First-principles data

DD-PBE0 on HSE06 geometries run on wurtzite GaN (P63mc), B on Ga's site next to Li on Ga's site, charge -1, spin 1/2, about C1 symmetry, nucleus: Ga with 4 N at 1.92 to 2.02 Å, 2.02 Å from the atom with the most spin (remark: the isotropic part lacks core polarization) finished: isotropic ⁶⁹Ga hyperfine coupling a = -84.0 MHz, axial ⁶⁹Ga hyperfine coupling b (A∥ = a + 2b) = -2.44 MHz
HSE06 run on beta-Ga2O3, Li_Ga-N_O complex, charge 0, spin 1/2, on the O site with 3 Ga at a mean 1.91 Å and the Ga site with 6 O at a mean 2.00 Å, about C1 symmetry, nucleus: Ga with 3 O at 1.80 to 1.85 Å and 1 N at 1.94 Å, 1.94 Å from the atom with the most spin (remark: the isotropic part lacks core polarization) finished: isotropic ⁶⁹Ga hyperfine coupling a = -98.9 MHz, axial ⁶⁹Ga hyperfine coupling b (A∥ = a + 2b) = 3.47 MHz